{"compound": "non-crystalline In-Zn oxide of metal composition In:Zn = 2:1", "system": "O atom (of those within 4 Å) whose 1s level changes most at an O vacancy holding one H (charge -1; with two electrons trapped on metals)", "method": "r²SCAN", "remark": "such values missed their lab check; a learned potential made the glass; most sites may ionize in a larger cell; some sites aren't minima in HSE06; some sites include a lasting rearrangement of the glass; most sites are probably less stable than at charge +1", "size of the quadrupole coupling C_Q of ¹⁷O (mean over the 3 sites where it's bonded to 3 In and 1 Zn) [MHz]": 2.32, "size of the quadrupole coupling C_Q of ¹⁷O (mean over the 5 sites where it's bonded to 4 In) [MHz]": 2.34}
{"compound": "amorphous 1:4:1 indium-gallium-zinc oxide", "system": "hydroxyl's O at an O vacancy holding two H (charge +2)", "method": "HSE06 on r2SCAN geometries", "remark": "such values missed their lab check; a learned potential made the glass; some sites aren't minima in HSE06; some sites include a lasting rearrangement of the glass", "size of the quadrupole coupling C_Q of ¹⁷O (mean over 9 sites) [MHz]": 5.42, "size of the quadrupole coupling C_Q of ¹⁷O (lowest of 9 sites) [MHz]": 3.93, "size of the quadrupole coupling C_Q of ¹⁷O (highest of 9 sites) [MHz]": 7.22, "scatter (1σ) of the size of the quadrupole coupling C_Q of ¹⁷O (over 9 sites) [MHz]": 1.08}
{"compound": "amorphous In2O3", "system": "O atom (of those within 4 Å) whose 1s level changes most at an O vacancy holding one H (charge +1)", "method": "HSE06 on r2SCAN geometries", "remark": "such values missed their lab check; a learned potential made the glass; some sites include a lasting rearrangement of the glass", "size of the quadrupole coupling C_Q of ¹⁷O (mean over 21 sites) [MHz]": 3.69, "size of the quadrupole coupling C_Q of ¹⁷O (lowest of 21 sites) [MHz]": 1.22, "size of the quadrupole coupling C_Q of ¹⁷O (highest of 21 sites) [MHz]": 6.27, "scatter (1σ) of the size of the quadrupole coupling C_Q of ¹⁷O (over 21 sites) [MHz]": 1.66, "size of the quadrupole coupling C_Q of ¹⁷O (mean over the 10 sites where it's bonded to 3 In) [MHz]": 5.24, "size of the quadrupole coupling C_Q of ¹⁷O (mean over the 11 sites where it's bonded to 4 In) [MHz]": 2.28}
{"compound": "non-crystalline Ga-Zn oxide of metal composition Ga:Zn = 1:2", "system": "O atom (of those within 4 Å) whose 1s level changes most at an O vacancy holding two H (charge 0)", "method": "LAK on r2SCAN geometries", "remark": "such values missed their lab check; a learned potential made the glass; some sites include a lasting rearrangement of the glass", "size of the quadrupole coupling C_Q of ¹⁷O (mean over 7 sites) [MHz]": 3.08, "size of the quadrupole coupling C_Q of ¹⁷O (lowest of 7 sites) [MHz]": 1.86, "size of the quadrupole coupling C_Q of ¹⁷O (highest of 7 sites) [MHz]": 4.38, "scatter (1σ) of the size of the quadrupole coupling C_Q of ¹⁷O (over 7 sites) [MHz]": 0.91}
{"compound": "amorphous 2:3:1 indium-gallium-zinc oxide", "system": "hydroxyl's O at interstitial H (charge -1; with two electrons trapped on metals)", "method": "HSE06 on r2SCAN geometries", "remark": "such values missed their lab check; a learned potential made the glass; some sites may ionize in a larger cell; some sites aren't minima in HSE06; some sites include a lasting rearrangement of the glass; most sites are probably less stable than at charge +1", "size of the quadrupole coupling C_Q of ¹⁷O (mean over 34 sites) [MHz]": 5.60, "size of the quadrupole coupling C_Q of ¹⁷O (lowest of 34 sites) [MHz]": 3.54, "size of the quadrupole coupling C_Q of ¹⁷O (highest of 34 sites) [MHz]": 8.33, "scatter (1σ) of the size of the quadrupole coupling C_Q of ¹⁷O (over 34 sites) [MHz]": 0.95, "size of the quadrupole coupling C_Q of ¹⁷O (mean over the 3 sites where it's bonded to 2 Ga) [MHz]": 6.35, "size of the quadrupole coupling C_Q of ¹⁷O (mean over the 6 sites where it's bonded to 2 In and 1 Ga) [MHz]": 5.47}
{"compound": "non-crystalline In-Ga oxide of metal composition In:Ga = 2:1", "system": "O atom (of those within 4 Å) whose 1s level changes most at an O vacancy (charge +2)", "method": "HSE06 on r2SCAN geometries", "remark": "such values missed their lab check; a learned potential made the glass; some sites aren't minima in HSE06; some sites include a lasting rearrangement of the glass", "size of the quadrupole coupling C_Q of ¹⁷O (mean over 35 sites) [MHz]": 4.38, "size of the quadrupole coupling C_Q of ¹⁷O (lowest of 35 sites) [MHz]": 1.74, "size of the quadrupole coupling C_Q of ¹⁷O (highest of 35 sites) [MHz]": 6.36, "scatter (1σ) of the size of the quadrupole coupling C_Q of ¹⁷O (over 35 sites) [MHz]": 1.41, "size of the quadrupole coupling C_Q of ¹⁷O (mean over the 11 sites where it's bonded to 2 In and 1 Ga) [MHz]": 5.06, "size of the quadrupole coupling C_Q of ¹⁷O (mean over the 7 sites where it's bonded to 2 In and 2 Ga) [MHz]": 2.89}
{"compound": "non-crystalline Ga-Zn oxide of metal composition Ga:Zn = 2:1", "system": "O atom (of those within 4 Å) whose 1s level changes most at interstitial H (charge -1)", "method": "HSE06 on r2SCAN geometries", "remark": "such values missed their lab check; a learned potential made the glass; some sites include a lasting rearrangement of the glass; most sites probably have a lower form", "size of the quadrupole coupling C_Q of ¹⁷O (mean over 32 sites) [MHz]": 4.54, "size of the quadrupole coupling C_Q of ¹⁷O (lowest of 32 sites) [MHz]": 2.11, "size of the quadrupole coupling C_Q of ¹⁷O (highest of 32 sites) [MHz]": 6.61, "scatter (1σ) of the size of the quadrupole coupling C_Q of ¹⁷O (over 32 sites) [MHz]": 1.32, "size of the quadrupole coupling C_Q of ¹⁷O (mean over the 14 sites where it's bonded to 2 Ga and 1 Zn) [MHz]": 4.96, "size of the quadrupole coupling C_Q of ¹⁷O (mean over the 4 sites where it's bonded to 2 Ga and 2 Zn) [MHz]": 2.63}
{"compound": "amorphous Ga-Zn oxide (Ga:Zn = 1:1)", "system": "O atom (of those within 4 Å) whose 1s level changes most at an O vacancy holding one H (charge -1; with two electrons trapped on metals)", "method": "LAK on r2SCAN geometries", "remark": "such values missed their lab check; a learned potential made the glass; some sites may ionize in a larger cell; some sites aren't minima in HSE06; some sites include a lasting rearrangement of the glass", "size of the quadrupole coupling C_Q of ¹⁷O (mean over 27 sites) [MHz]": 4.27, "size of the quadrupole coupling C_Q of ¹⁷O (lowest of 27 sites) [MHz]": 1.63, "size of the quadrupole coupling C_Q of ¹⁷O (highest of 27 sites) [MHz]": 6.13, "scatter (1σ) of the size of the quadrupole coupling C_Q of ¹⁷O (over 27 sites) [MHz]": 1.24, "size of the quadrupole coupling C_Q of ¹⁷O (mean over the 11 sites where it's bonded to 2 Ga and 1 Zn) [MHz]": 4.94, "size of the quadrupole coupling C_Q of ¹⁷O (mean over the 3 sites where it's bonded to 2 Ga and 2 Zn) [MHz]": 2.67}
{"compound": "non-crystalline In-Zn oxide of metal composition In:Zn = 1:3", "system": "O atom (of those within 4 Å) whose 1s level changes most at an O vacancy holding two H (charge 0)", "method": "LAK on r2SCAN geometries", "remark": "such values missed their lab check; a learned potential made the glass; some sites include a lasting rearrangement of the glass", "size of the quadrupole coupling C_Q of ¹⁷O (mean over 7 sites) [MHz]": 3.55, "size of the quadrupole coupling C_Q of ¹⁷O (lowest of 7 sites) [MHz]": 1.03, "size of the quadrupole coupling C_Q of ¹⁷O (highest of 7 sites) [MHz]": 4.88, "scatter (1σ) of the size of the quadrupole coupling C_Q of ¹⁷O (over 7 sites) [MHz]": 1.37}
{"compound": "non-crystalline In-Ga oxide of metal composition In:Ga = 1:5", "system": "O atom (of those within 4 Å) whose 1s level changes most at an O vacancy (charge 0)", "method": "r²SCAN", "remark": "such values missed their lab check; a learned potential made the glass; some sites include a lasting rearrangement of the glass", "size of the quadrupole coupling C_Q of ¹⁷O (mean over 32 sites) [MHz]": 5.06, "size of the quadrupole coupling C_Q of ¹⁷O (lowest of 32 sites) [MHz]": 2.90, "size of the quadrupole coupling C_Q of ¹⁷O (highest of 32 sites) [MHz]": 6.51, "scatter (1σ) of the size of the quadrupole coupling C_Q of ¹⁷O (over 32 sites) [MHz]": 0.92, "size of the quadrupole coupling C_Q of ¹⁷O (mean over the 4 sites where it's bonded to 2 Ga) [MHz]": 5.12, "size of the quadrupole coupling C_Q of ¹⁷O (mean over the 15 sites where it's bonded to 3 Ga) [MHz]": 5.41}
{"compound": "non-crystalline In-Zn oxide of metal composition In:Zn = 1:1", "system": "hydroxyl's O at interstitial H (charge -1; with two electrons trapped on metals)", "method": "LAK on r2SCAN geometries", "remark": "such values missed their lab check; a learned potential made the glass; most sites may ionize in a larger cell; some sites aren't minima in HSE06; most sites include a lasting rearrangement of the glass; most sites are probably less stable than at charge +1", "size of the quadrupole coupling C_Q of ¹⁷O (mean over the 7 sites where it's bonded to 3 In) [MHz]": 5.67, "size of the quadrupole coupling C_Q of ¹⁷O (mean over the 3 sites where it's bonded to 1 In and 2 Zn) [MHz]": 5.67, "size of the quadrupole coupling C_Q of ¹⁷O (mean over the 4 sites where it's bonded to 3 Zn) [MHz]": 5.23}
{"compound": "amorphous 3:1:2 indium-gallium-zinc oxide", "system": "O atom (of those within 4 Å) whose 1s level changes most at an O vacancy holding two H (charge 0)", "method": "LAK on r2SCAN geometries", "remark": "such values missed their lab check; a learned potential made the glass; some sites include a lasting rearrangement of the glass", "size of the quadrupole coupling C_Q of ¹⁷O (mean over 8 sites) [MHz]": 3.25, "size of the quadrupole coupling C_Q of ¹⁷O (lowest of 8 sites) [MHz]": 1.50, "size of the quadrupole coupling C_Q of ¹⁷O (highest of 8 sites) [MHz]": 5.59, "scatter (1σ) of the size of the quadrupole coupling C_Q of ¹⁷O (over 8 sites) [MHz]": 1.39}